Calculated properties

a free-standing (001) film of 6 cation layers cut from polar orthorhombic (Pca21) ZrO2, polar axis c, 1×2 cell, with 2 × (OH⁻ added on the positive face and H⁺ added on the negative face), doped with 1 Hf for Zr per 53 Å² cell, dopants in the middle layers by LDA on r2SCAN+rVV10 geometries (remark: not checked against measurements) => solution energy (taking up monoclinic HfO2 and giving off monoclinic ZrO2) 0.027 eV per Hf
gaseous Ge(hmds), name: (bis(trimethylsilyl)amido)germanium by G0W0@ωB97X-D3(BJ)//ωB97X-D3(BJ) (remark: not checked against measurements) => negative of the energy of occupied level 1 relative to vacuum, counted from the highest, degenerate levels grouped 6.3 eV, negative of the energy of occupied level 2 relative to vacuum, counted from the highest, degenerate levels grouped 9.5 eV, negative of the energy of occupied level 3 relative to vacuum, counted from the highest, degenerate levels grouped 9.7 eV, negative of the energy of occupied level 4 relative to vacuum, counted from the highest, degenerate levels grouped 10.0 eV, negative of the energy of occupied level 5 relative to vacuum, counted from the highest, degenerate levels grouped 10.8 eV, negative of the energy of occupied level 6 relative to vacuum, counted from the highest, degenerate levels grouped 11.2 eV
hydroxylated monoclinic (-111) HfO2 with surface densities of 2.3 × 10¹⁴ cm⁻² terminal OH, 2.3 × 10¹⁴ cm⁻² bridging OH and 2.3 × 10¹⁴ cm⁻² H2O, surface Hf atom (bonded to 6 O, and to Cl of the adsorbate; 1.9 Å below the adsorbate-free surface's top heavy atom; one of 2 alike) beside reacted Si2Cl6 (split into Cl4Si2 (on O) and 2 × Cl (on Hf)), θ = 0.76 nm⁻² by r2SCAN ΔSCF on r2SCAN+rVV10 geometries (remark: its lab check passed, but had no case like this; its calibration, in a metal, may not carry over; other products may be lower; less sure for a transition metal in a compound) => Hf 4f7/2 core-level binding energy (CLBE, from the surface's pre-adsorption vacuum level, aligned to one measured peak) 20.95 eV
α-cristobalite SiO2(101) surface with 4.9 single silanol groups/nm², reaction Zn-O-H* + AlMe3 → Zn-O-AlMe2* + CH4 (next cycle's ligand exchange; following O-H* + ZnMe2 → O-ZnMe* + CH4 and then O-ZnMe* + H2O → O-Zn(OH)* + CH4; the grafted Zn is bonded to one O and one OH of the surface), A_cell = 1.63 nm² by transition-state theory on RPBE//r2SCAN+rVV10 (remark: r2SCAN+rVV10 missed its lab check on barriers) => log_10 k(100 °C) for barrier crossing by the adsorbed reactant (k in s⁻¹) -0.4, log_10 k(200 °C) for barrier crossing by the adsorbed reactant (k in s⁻¹) 2.6, log_10 k(300 °C) for barrier crossing by the adsorbed reactant (k in s⁻¹) 4.6, log_10 k(400 °C) for barrier crossing by the adsorbed reactant (k in s⁻¹) 5.9
adsorbed CH3CHO → adsorbed CH3CO + adsorbed H on η2-CuAl(001) with Al/Cu termination, lattice axes labelled so that b < c < a by harmonic transition-state theory on optB88-vdW//rev-vdW-DF2 (remark: the same calculation in rev-vdW-DF2 missed its lab check on barriers) => log10 of the rate constant of the forward reaction in s⁻¹ at 200 °C 7.1, log10 of the rate constant of the forward reaction in s⁻¹ at 300 °C 8.1, log10 of the rate constant of the forward reaction in s⁻¹ at 400 °C 8.8, log10 of the site-normalized backward rate constant in s⁻¹ at unit coverages, 300 °C 10.2, log10 of the reaction probability per gas-surface collision at 300 °C 0.0
bare C54-TiSi2(001), O atom (bonded to Si and Ti of the surface) of reacted Co(CO)3(NO) (split into C3CoO3 (on Si and Ti), N (on Si and Ti) and O (on Si and Ti)), coverage 0.64 per nm² by r2SCAN ΔSCF on r2SCAN+rVV10 geometries (remark: its lab check passed, but had no case like this; the thin slab distorts; the surface is metastable, as it has a lower form; other products may be lower) => BE(O 1s) relative to the Fermi edge with single-line experimental calibration 530.06 eV
otherwise H-covered Si(001)-2×1, band of the symmetric Si-H stretch of SiH3 bonded to Si (one mode per cell) at the reacting site after the step Si2H6(g) → SiH3* + SiH3* (at the two atoms of one dimer (bare Si and bare C)), 2.4 nm² cell by rev-vdW-DF2 (remark: the product may have lower forms) => ν̃_harm 2116 cm⁻¹
the gas-phase dissociative electron attachment e⁻ + TeCl(NEt2) → Te(NEt2) + Cl⁻ by CCSD(T)//ωB97X-D3(BJ) (remark: not checked against measurements) => thermochemical threshold at 0 K -0.81 eV
reaction SiH3N(CH3)2* → SiH2N(CH3)2* + H* on Ni/Si-terminated NiSi(111) with 1.9 dmap (1-dimethylamino-2-propoxide) per nm² preadsorbed, 1.54 nm² cell, dmap: 1-dimethylamino-2-propoxide by r2SCAN+rVV10//rev-vdW-DF2 (remark: the same calculation in rev-vdW-DF2 missed its lab check on clean surfaces' barriers; an adsorbed state may be short-lived; the layer has a lower arrangement that the search missed) => Ea from the adsorbed reactant 0.03 eV
CH2N* → CH2* + N* on θ-CuAl2(101) (Al/Cu-terminated) by harmonic transition-state theory on r2SCAN+rVV10//rev-vdW-DF2 (remark: the same calculation in rev-vdW-DF2 missed its lab check on barriers; the surface itself rearranges; a lower minimum than the products' lies just after the saddle) => log10 of the site-normalized backward rate constant in s⁻¹ at unit coverages, 300 °C -2.6
reaction Ni(acac)2* → Ni(CH3C(O)CC(CH3)O)(acac)* + H* on Al/Ni-terminated NiAl(110) precovered with 1.8 CH3CH(CH2)CH3 per nm², 1.64 nm² cell, acac: acetylacetonate by rev-vdW-DF2 => d(C–H) at the transition state for the bond being cleaved 1.60 Å, absolute value of the transition-state imaginary frequency, frozen slab 844 cm⁻¹, net atomic Bader charges summed over the adsorbate in the transition state -1.48 e, ZPE(TS) − ZPE(reactant state) -0.13 eV
w-AlN, v_N–B_Al pair, total spin moment of 0 μB in the +3 charge state and 1 μB in the +2 charge state by HSE06 hybrid DFT => charge-state transition level (+3/+2) referenced to the VBM 1.35 eV, charge-state transition level (+3/+2) under the CBM 4.24 eV
(CH3)2NNH2 on the Ru(0001) surface at a 2,4-dimethylpentadienyl precoverage of 1.3 nm⁻², 1.59 nm² cell, dmpd: 2,4-dimethylpentadienyl by RPBE//rev-vdW-DF2 (remark: the same calculation in rev-vdW-DF2 missed its lab check on clean surfaces) => chemisorption or physisorption energy (negative if bound) -0.15 eV
one S atom on a free-standing h-BN monolayer with a single-hexagon pore (six atoms removed), each of the 6 pore-edge atoms saturated by one H, in its as-landed position by HSE06-D3(BJ) on r2SCAN+rVV10 geometries => calculated Eg at Γ (72-atom periodic sheet) 4.42 eV
bare cubic TaN(100), distorted, C atom (bonded to 2 H, N and C; one of 4 alike) of intact adsorbed Zr(NEtMe)4, coverage 0.65 per nm² by r2SCAN ΔSCF on r2SCAN+rVV10 geometries (remark: not checked against measurements; the thin slab distorts; the surface is metastable, as it has a lower form; the slab is probably too thin, so it may be 0.4 eV off; the hole is probably overscreened in this small cell) => core-level C 1s binding-energy shift (relative to C bonded to 2 H, N and C in gaseous Zr(NEtMe)4, after adding the adsorbate-free surface's work function) -0.96 eV, final-state (screening) part of the C 1s shift (relative to C bonded to 2 H, N and C in gaseous Zr(NEtMe)4, after adding the adsorbate-free surface's work function) -2.04 eV
formation of [Cr(SO4)2(H2O)4]⁻ and H2O from aqueous [Cr(SO4)(H2O)5]⁺ and SO4²⁻, ligand, in any protonation state: sulfate by ωB97M-V/C-PCM//B3LYP-D4 with no outer waters (remark: the same calculation in ωB97M-V/SMD missed its lab check) => lg K for complex formation at 25 °C 23.1
gas-phase ligand exchange between Ti(CH3)Cl3 and SiH2Cl2 to form TiH(CH3)Cl2 and SiHCl3 by PW6B95-D3(BJ)//ωB97X-D3(BJ) (remark: not checked against measurements) => H(products) − H(reactants) at 298 K 99.0 kJ mol⁻¹
amorphous ZrO2 on amorphous SiO2, Si atom (bonded to 3 O at 1.63 to 1.68 Å and 1 Si at 2.58 Å; 1.4 Å from the defect's centre; 2.0 Å into the amorphous SiO2 from the interface) at an O vacancy (charge 0; 3.1 Å into the amorphous SiO2 from the interface) in a stack by HSE06 ΔSCF (remark: atoms' shifts narrowly missed their lab check; one small model of the interface; the frozen core made Si's shifts 12% too large in test molecules) => Si 2p chemical shift relative to the same atom in the absence of the defect -0.74 eV
SiC (space group P63mc, hexagonal), substitutional S on the C site at a pure-edge threading dislocation (b = a), 4H, Burgers vector b = 1/3⟨11-20⟩, dislocation line ∥ [0001], (1-100) glide plane, most stable core found, one defect every 10.1 Å along the dislocation by HSE06 on r2SCAN geometries (remark: the same calculation in r2SCAN missed its lab check in Si; may not be converged with the cell's size; a better reconstructed core would probably bind less) => Eb to the dislocation (Eb > 0 attractive), EF − E_VBM = 0.97 eV 3.35 eV, Eb to the dislocation (Eb > 0 attractive), EF − E_VBM = 1.89 eV 4.88 eV
lone chromium adatom on suspended monolayer 1H-MoSe2 with one Mo vacancy and its entire first Se coordination shell of six atoms also vacant, activated state for permeation through the membrane by r2SCAN+rVV10 => minimum Cr–Se distance 2.91 Å
acetic acid adsorbed on bare α-Al2O3(1-102), molecular adsorption, coverage 0.82 nm⁻² by r2SCAN+rVV10 (remark: at best metastable, as a reacted form is lower in r2SCAN+rVV10) => adsorbate net charge from Bader analysis -0.35 e, E_vac(after adsorption) − E_vac(before adsorption) -0.21 eV
Ge(100)-2×1 surface saturated with H–Ge–Ge–OH dimers, all oriented the same way within a row, C atom (in C9H17N2Zr; bonded to 3 H and N; one of 4 alike) of the adsorbed product of the step O-H* + ZrCp(NMe2)3 → O-Zr(C5H5)(NMe2)2* + HNMe2, θ = 0.78 nm⁻² by PBEsol ΔSCF on r2SCAN+rVV10 geometries (remark: not checked against measurements; the product may have lower forms) => ΔEB(C 1s) vs. gas-phase CpZr[N(CH3)2]3 (C bonded to 3 H and N) -0.98 eV
isolated Sb adatom on the clean, W-terminated WC(0001) surface by rev-vdW-DF2 (remark: not checked against measurements) => energy of adsorption from the free atom (negative for stable adsorption) -4.590 eV
amorphous oxide of Ga and Zn in the atomic ratio 2:1, O atom (bonded to 2 Ga and 1 Zn; 3.78 Å from the defect) at interstitial H (charge -1; as H on metal; nearest metals Ga at 1.5 Å, Ga at 3.3 Å, Zn at 3.3 Å, Ga at 3.3 Å and Ga at 3.4 Å) by r2SCAN meta-GGA (remark: such values missed their lab check; a learned potential made the glass; usually not the lowest form at this charge; includes a lasting rearrangement of the glass) => nuclear quadrupole coupling constant C_Q of ¹⁷O 4.56 MHz, quadrupolar asymmetry parameter ηQ 0.70
amorphous InGaZnO4 surface carrying 6.9 × 10¹⁴ OH/cm², band of the Ga-O stretch of OH bonded to Ga (mixed with the bend of OH bonded to two Zn; the lower in wavenumber of 2 such; 2 modes per cell) at the reacting site before the step O-H* + WF6 → O-WF5* + HF, 1.2 nm² per periodic cell by rev-vdW-DF2 (remark: such values missed their lab check in r2SCAN+rVV10; one small patch, and a learned potential made the glass) => intensity-weighted average harmonic wavenumber 630 cm⁻¹
tetragonal GeO2, N_O, total spin moment of 1 μB in the +4 charge state and 0 μB in the +3 charge state, with a metastable structure in the +3 charge state by r2SCAN meta-GGA (remark: it has rearranged away from the named sites; the same atoms are lower as another defect; one charge is never the lowest (negative U); one charge would lose its carrier to a band; this method missed its lab check) => charge-state transition level (+4/+3) referenced to the VBM -0.32 eV, charge-state transition level (+4/+3) under the CBM 2.83 eV
aqueous cleavage of the Si-O bond of SiH(CH3)2-OSiH3 (a cluster model of a silylated oxide or low-k film) by water, adduct-free direct route in pure H₂O, 3 explicit waters in addition to the reactants by ωB97M-V/SMD//B3LYP-D4 (remark: this method missed its lab check) => gas-phase electronic term ΔE‡_gas of the Gibbs energy of activation at 25 °C 99.1 kJ mol⁻¹, ΔΔG‡_solv (continuum model, 25 °C) -25.1 kJ mol⁻¹, ΔZPE term of the free-energy barrier ΔG‡ at 25 °C -1.6 kJ mol⁻¹, thermal enthalpy contribution to ΔG‡ at 25 °C -4.3 kJ mol⁻¹, entropy correction (-TΔS) to the Gibbs activation energy at 25 °C 52.7 kJ mol⁻¹
gas-phase formation of CoI(CO)3 and CH3CHCH2 from Co(CH2CHCH2)(CO)3 and HI by protonolysis by PW6B95-D3(BJ) on a saddle from the learned potential OrbMol-v2 (remark: not checked against measurements; DFT didn't confirm this saddle) => electronic energy of the transition state with respect to the separated reactants, triplet pathway 78.4 kJ mol⁻¹
amorphous oxide of In and Ga in the atomic ratio 1:1, O atom (bonded to 5 In; 3.00 Å from the defect) at an O vacancy (charge +2; the missing O was bonded to 4 In; nearest metals In at 2.1 Å, In at 2.2 Å, In at 2.2 Å, In at 2.2 Å and Ga at 3.4 Å) by LAK on r2SCAN geometries (remark: such values missed their lab check; a learned potential made the glass) => nuclear quadrupole coupling constant C_Q of ¹⁷O 1.24 MHz
Ta5N6 (space group P63/mcm, hexagonal), O at a vacancy trap on the N sublattice, O neighbouring 5 Ta and 1 N, vacancy creation included, O from H2O precursor giving off H2, N removed to its elemental phase by PBEsol on rescaled r2SCAN geometries (remark: not checked against measurements; the real crystal is probably full of vacancies, unlike this ideal one) => solution energy without ZPE correction 1.64 eV, heat of solution with the ZPE correction calculated in r2SCAN 1.41 eV
Hf at the Σ9 (221)[1-10] symmetric tilt grain boundary in bcc Mo, one solute atom per 0.89 nm² by r2SCAN meta-GGA (remark: only its sign was checked against measurements) => effect of solute on work of separation, per solute atom, Rice-Wang (positive = cohesion-enhancing, negative = embrittling), ground-state solute site on either fracture surface 0.47 eV, change in work of separation per unit area (solute at its most stable site on either fracture surface) 0.08 J/m2
amorphous In-Ga-Zn oxide (In:Ga:Zn = 3:2:1), Zn atom (with a share of the trapped electrons; neighbours O at 2.01, 2.09 and 2.11 Å; nearest metal Ga at 2.65 Å; 1.59 Å from the defect) at an O vacancy (charge 0; the missing O was bonded to 1 In, 1 Ga and 1 Zn; nearest metals Zn at 1.6 Å, Ga at 1.6 Å, In at 2.2 Å, Ga at 3.2 Å and Ga at 3.7 Å) by r2SCAN meta-GGA (remark: such values missed their lab check; a learned potential made the glass) => C_Q(⁶⁷Zn) -18.9 MHz, quadrupolar asymmetry parameter ηQ 0.80